Q: What does HISS give for three-coordinated Si defect (2 × Si, 1 × O neighbors) near the interface of Si(001) with HfO2 (0.4 Å into the Si from interface 1, the upper (001) face of Si against HfO2, total charge -1, reaction: Si-H → H in one of that atom's back bonds) (remark: one path at one site in one model; a carrier stays in the bands, so the reacting atoms have another charge; the same calculation in HSE06 missed its lab check)?
A: The forward activation energy is 2.16 eV, the backward barrier is 0.12 eV and the reaction energy, ΔE is 2.04 eV.

Q: What does r²SCAN with a full core hole give for an O atom (neighbours Ga at 1.87 Å (which has 4 O), In at 2.19 Å (6 O), In at 2.33 Å (6 O), In at 2.46 Å (7 O)) in amorphous In-Ga oxide (In:Ga = 3:1) (defect-free, quenched sample 7, 1 eV broadening, energy scale calibrated to ZnO's measured peak) (remark: such values missed their lab check; a learned potential made the glass)?
A: The oxygen K-edge XAS onset (0.25 Mb cross-section threshold) is 532.01 eV, the normalized first moment of the O K-edge XAS spectrum over 528–548 eV is 538.16 eV, the position of the 1st of 2 absorption peaks at the O K edge is 533.8 eV and the energy of the 2nd of 2 maxima in the oxygen K-edge X-ray absorption spectrum is 538.6 eV.

Q: What does LAK on r²SCAN geometries give for a Zn atom (neighbours O at 1.89, 1.91 and 1.92 Å; nearest metal Zn at 2.82 Å; 2.14 Å from the defect) at an O vacancy holding one H (charge 0; as H on metal; the missing O was bonded to 1 Ga and 3 Zn; nearest metals Zn at 1.7 Å, Zn at 2.0 Å, Zn at 2.1 Å, Ga at 2.2 Å and Zn at 3.3 Å) in amorphous Ga-Zn oxide (Ga:Zn = 1:2) (remark: not checked against measurements; a learned potential made the glass; the isotropic part lacks core polarization; this form is never the stable one in HSE06)?
A: The isotropic ⁶⁷Zn hyperfine coupling constant is 57.3 MHz, the ⁶⁷Zn hyperfine coupling A_xx (smallest-magnitude principal value) is 47.4 MHz, the ⁶⁷Zn hyperfine tensor eigenvalue of second-largest magnitude is 52.9 MHz and the largest-magnitude ⁶⁷Zn A-tensor principal component is 71.4 MHz.

Q: What does PBEsol + Kubo-Greenwood give for randomly placed Sn atoms on Si sites in NiSi (Pnma) (12.0 per 100 lattice sites, or 24% of the Si sites, atoms at rest, averaged over directions)?
A: The residual electrical resistivity is 28.4 micro-ohm cm and the concentration-normalised residual resistivity of the defects is 2.4 μΩ cm per % of sites.

Task: estimate the HSE06 on r²SCAN geometries result for an O atom (bonded to 3 Ga; to 1 In and 3 Ga without the defect; 2.79 Å from the defect) at an O vacancy holding two H (charge +2; as one H on metal and a hydroxyl; the missing O was bonded to 3 Ga; nearest metals Ga at 1.8 Å, Ga at 2.1 Å, Ga at 2.1 Å, Ga at 3.1 Å and Ga at 3.6 Å) in amorphous In-Ga oxide (In:Ga = 1:5) (remark: such values missed their lab check; a learned potential made the glass).
Answer: electric quadrupole coupling constant C_Q of the O-17 nucleus 5.76 MHz

Q: What does harmonic transition-state theory on r²SCAN+rVV10//rev-vdW-DF2 give for Al(dmap)Cl2(ads) → AlCl2(ads) + dmap(ads) on Al-terminated Ni2Al3(10-11) (dmap: 1-dimethylamino-2-propoxide) (remark: the same calculation in rev-vdW-DF2 missed its lab check on barriers; DFT didn't follow the whole path)?
A: The log10 of the forward rate constant in s⁻¹ at 200 °C is -0.5, the log10 of the forward rate constant in s⁻¹ at 300 °C is 2.0, the log10 of the forward rate constant in s⁻¹ at 400 °C is 3.7, the log10(k_rev/s⁻¹) at 300 °C, per site at unit coverages is 3.7 and the log10 of the reactive sticking coefficient at 300 °C is 0.0.

Q: What does optB88-vdW//rev-vdW-DF2 give for the dissociation of Ru(acac)3* into Ru(acac)2* and acac* on Ru(10-15) with 5.9 preadsorbed Al atoms per nm² (1.69 nm² cell, acac: acetylacetonate) (remark: the same calculation in rev-vdW-DF2 missed its lab check on clean surfaces' barriers; a lower path, on which other bonds change too, may exist)?
A: The E_TS − E_IS, with the adsorbed reactant as initial state is 1.39 eV and the apparent activation barrier, referenced to the gas-phase reactant is -1.49 eV.

Task: estimate the r²SCAN on HSE06 geometries result for a complex of a substitutional C impurity at the Si site and a substitutional Zr impurity at the Si site (C_{Si}–Zr_{Si}) in α-quartz SiO2 (charge +1, spin 1/2, about C1 symmetry, nucleus: Zr with 4 O at 1.90 to 2.07 Å, part of the defect, 2.98 Å from the atom with the most spin).
Answer: e²qQ/h (⁹¹Zr) 30.8 MHz and Voronoi atomic spin population ρ -0.002 electrons